Calculated properties

Q: What does r²SCAN+rVV10 give for a (110) SrTiO3/CaTiO3 perovskite SL (repeating sequence of 1 then 3 cation planes, unstressed cell) (remark: not checked against measurements)?
A: The energy relative to 0.25 perovskite SrTiO3 + 0.75 perovskite CaTiO3 is 48.9 meV per formula unit.